First-principles data

crystal, symmetry, system, method, remark, result
TiNb3CN3, P3m1, -, MS2, -, density of electronic states g(E) within roughly 0.2 eV on either side of the Fermi level 0.427 states/eV per atom
Ti₄AlC₂Se, "P6̄m2, hexagonal", -, PBEsol, -, density of electronic states g(E) within roughly 0.2 eV on either side of the Fermi level 0.261 states/eV per atom
PtAu₈, "I4/mmm, tetragonal", -, r²SCAN+SOC, -, density of electronic states g(E) within roughly 0.2 eV on either side of the Fermi level 0.296 states/eV per atom
AuAg₄CuSn₄, "Pm, monoclinic", biaxially strained by +0.5% in the (100) plane, PBEsol, -, density of electronic states g(E) within roughly 0.2 eV on either side of the Fermi level 0.319 states/eV per atom; strain energy per atom 0.185 meV per atom; mean in-plane stress σ∥ (positive = tensile) 0.280 GPa
In₂Ga₂AsSb₃, "R3̄m, rhombohedral", -2.25% uniaxial strain parallel to [0001], LDA, doubtful, density of electronic states g(E) within roughly 0.2 eV on either side of the Fermi level 0.598 states/eV per atom
Ti2VSi2, P4/mbm, -, WC, -, density of electronic states g(E) within roughly 0.2 eV on either side of the Fermi level 0.556 states/eV per atom
Pd5InSb, P4/mmm, -, r2SCAN, -, density of electronic states g(E) within roughly 0.2 eV on either side of the Fermi level 0.189 states/eV per atom
La4Ge2SSe, Cmmm, at 1 GPa, HSE06, -, density of electronic states g(E) within roughly 0.2 eV on either side of the Fermi level 0.170 states/eV per atom